Computed values

an O vacancy near the interface of amorphous SiO2 on amorphous InGaZnO4, 0.7 Å into the amorphous InGaZnO4 from interface 2, at a site bonded to 1 In + 1 Si + 1 Zn; HISS (remark: one site in one model; one charge is only metastable; the glass itself may hold the carrier; a lower structure may be missing; the same calculation in HSE06 missed its lab check); transition level above valence band of amorphous InGaZnO4 (+2/+1) 4.19 eV; transition level above valence band of amorphous InGaZnO4 (+2/0) 3.94 eV
N on O's site with added H near the interface of amorphous Al2O3 on amorphous InGaZnO4, 2.7 Å into the amorphous InGaZnO4 from interface 2; HISS (remark: one site in one model; a metastable level in HSE06; the glass itself may hold the carrier; includes a wider rearrangement of the stack; an unsure charge correction; its depth differs with its charge; the same calculation in HSE06 missed its lab check); transition level above valence band of amorphous InGaZnO4 (+3/+2) 2.75 eV; transition level above valence band of amorphous InGaZnO4 (+2/+1) 3.34 eV